According to r2SCAN+rVV10, the band of the bend of SiH bonded to three Si (4 modes per cell) at the reacting site before the step Si-H* + MoO2Cl2 → Si-MoO2Cl* + HCl on H-passivated Si(100)-2×1 surface made up of H–Si–Si–H dimers (1.2 nm² cell) (remark: not checked against measurements; this method's intensities are noisy on Si and Ge, and weak ones by twofold or more) has an IR intensity per cell with the field normal to the surface of 1.1 km/mol. At the r2SCAN with spin–orbit coupling level, LaPdSb₂ (space group #129) (r2SCAN structure) (remark: without dispersion, so weakly bound layers or chains may lie too far apart) shows an average Fermi velocity of 4.82 ×10⁵ m/s. At the r2SCAN ΔSCF level, tantalum in an interstitial position (Taᵢ) in α-Al₂O₃ (space group #167) (charge +3, atom: O with 2 Al at 1.80 to 1.82 Å and 1 Ta at 1.90 Å, 1.9 Å from the defect) (remark: such values missed their lab check) shows an O 1s core-level shift (CLS) referenced to the ideal bulk crystal of 0.91 eV, an initial-state component of the oxygen 1s XPS chemical shift, referenced to the defect-free host of 1.39 eV and a final-state contribution to the O 1s core-level shift relative to the perfect crystal of -0.48 eV. At the rev-vdW-DF2 level, W((CH3)3CN)2(N(CH3)2) adsorbed on W(110) (remark: this method missed its lab check) shows an energy of formation from W(s), CH₄(g), NH₃(g) and H₂(g) of 4.07 eV. At the LAK + Landauer transport level, interstitial S at the asymmetric 52.2° grain boundary (3 -4 0)/(2 -11 10) (Σ75) in bcc Mo (site ranked 31 of 93 from the most stable by a learned potential, 0.67 solute atoms per nm²) (remark: the same calculation in r2SCAN missed its lab check on pure metals' clean boundaries; the solute changed the boundary's structure) shows a segregation-induced change in GB specific resistance of 0.108 fΩ m², an areal resistance of 1.11 fΩ m², a mean electron reflectivity seen from the (3 -4 0) grain of 56.1 %, a mean electron reflectivity seen from the (2 -11 10) grain of 55.4 % and an area-normalised Landauer conductance, G/A of 0.5032 ×10¹⁵ S/m². At the ωB97X-D3(BJ) level, gaseous Zn(iPr)2 (name: diisopropylzinc) shows a Hirshfeld partial charge on zinc of 0.48 e and a Hirshfeld charge on each isopropyl ligand of -0.24 e. At the RPBE//r2SCAN+rVV10 level, the reaction P (adatom) + Si (top layer) → P (top layer) + Si (adatom) (an adatom's exchange into the top layer) on clean silicon (001) 2×1 surface under an equibiaxial in-plane strain of −1.5% (2.29 nm² cell) (remark: not checked against measurements) shows a net energy change on reaction, ΔE of -0.09 eV. At the rev-vdW-DF2//r2SCAN+rVV10 level, the reaction RuO4 → RuO4* (in which the surface's Si-N bond parts) at a full inhibitor layer of benzenethiol (bound by PhSH + NH2* → C6H5S* + NH3; 3.4 per nm²) on amorphous Si3N4 with 4.3 NH2 and 4.3 NH per nm² (1.16 nm² cell) (remark: not checked against measurements; from a constrained structure, not a true saddle; its edge-sharing tetrahedra may be unusually reactive; one patch of a glass that a learned potential made; the slab has a lower form) shows an ETS relative to the separated reactants of 2.74 eV, an energy barrier with respect to the adsorbed state of 3.04 eV and a change in transition-state energy due to the inhibitor (inhibited − uninhibited, most favorable site on each) of 2.41 eV. At the PBE0-D3(BJ)/SMD//B3LYP-D4 with no outer waters level, the aqueous conversion of [In(C6H8N3O2)(H2O)3]²⁺ (octahedral, singlet, ligand bound by 1 amine N, 1 carboxyl O and 1 ring N, protonated at ring N) to [In(C6H8N3O2)(H2O)4]²⁺ (pentagonal bipyramidal, singlet, ligand bound by 1 amine N, 1 carboxyl O and 1 ring N, protonated at ring N) (balanced by liquid water; ligand, in any protonation state: L-histidinate) (remark: not checked against measurements) shows a Gibbs energy change under standard-state conditions at 25 °C of 18.6 kJ mol⁻¹. According to r2SCAN+rVV10, polar orthorhombic ZrO₂ (space group 29) with cation-site Mg at 6.25% and compensating O vacancies on 3.12% of the O sublattice ((001) film at 0% biaxial strain, one quasi-random Zr30Mg2O62 cell) (remark: the polar phase is strongly distorted) has a mean net Bader charge of Mg of 1.77 e, a mean net Bader charge of Zr of 2.68 e and a mean net Bader charge of O of -1.36 e. At the LAK on r2SCAN geometries level, an O atom (bonded to 3 In; 3.63 Å from the defect) at an O vacancy (charge 0; the missing O was bonded to 4 In; nearest metals In at 1.7 Å, In at 1.9 Å, In at 2.4 Å, In at 2.7 Å and In at 3.5 Å) in amorphous mixed oxide of indium, gallium and zinc in the atomic proportions 4:1:1 (remark: such values missed their lab check; a learned potential made the glass) shows a ¹⁷O quadrupole coupling constant (C_Q) of 3.10 MHz. At the one-shot HSE06 on r2SCAN+rVV10 orbitals and geometries level, a Pca2_1 HfO₂ (110) slab in vacuum (3 cation layers) (polar axis c, bare) (remark: not checked against measurements; it may have no barrier to the lower form; only metastable) shows a surface energy γ (mean of both faces) of 1.88 J/m² and an E_rel (reference: bulk monoclinic P21/c) of 1501.4 meV per cation. According to transition-state theory with Eckart tunneling on ωB97M-V//ωB97X-D3(BJ), the gas-phase reaction WF6 + Si(NH2)4 → W(NHSi(NH2)3)F5 + HF (second reactant: a molecular model of an amino group; surface modeled: silicon nitride) (remark: not checked against measurements; another of the model's groups binds in the highest saddle, which may lie too low) has a log10 P_rxn (per collision, T = 100 °C, high-pressure limit) of -15.0, a log10 P_rxn (per collision, T = 200 °C, high-pressure limit) of -13.1, a log10 P_rxn (per collision, T = 300 °C, high-pressure limit) of -11.9 and a log10 P_rxn (per collision, T = 400 °C, high-pressure limit) of -11.1. At the HSE06 on r2SCAN+rVV10 geometries level, AlN (wurtzite), Zn content 25% and W content 8.33% of cation sites (stress-free, one quasi-random Al32Zn12W4N48 cell, uniform polarization reversal through the layered hexagonal structure) (remark: a structure wasn't relaxed in its final electronic state; an electronic state is unsure; a structure has almost no gap, so the k-mesh may be too coarse) shows a theoretical bandgap energy (at the transition state) of 0.00 eV. At the r2SCAN+rVV10 on rescaled rev-vdW-DF2 geometries level, substitutional As on one Si site 4.2 Å below the Si-terminated TaSi₂(10-12) surface (remark: the same calculation in rev-vdW-DF2 missed its lab check on pure metals) shows a formation energy of substitutional As at the Si site relative to AsH₃(g) − 3/2 H₂(g) and Si(s) of -0.17 eV. At the r²SCAN level, substitutional selenium on the oxygen site (Se_O) in β-Ga₂O₃ (space group #12) (charge 0, on the O site with 3 Ga at 1.84 to 1.94 Å) shows an avg. Bader charge (4 O sites, 3.2 Å from defect center) of -1.29 e.